According to r2SCAN+rVV10, Ga3In2P4Sb in Cm has an E$_f$ of -0.4 eV atom⁻¹. At the DFT (LDA) level, Hf$_2$WGa$_3$ in R$\bar{3}$m, rhombohedral (on the lattice of Hf2WAl3) shows an electronic DOS in a window of about ±0.2 eV centered on the Fermi energy of 0.547 states/eV per atom.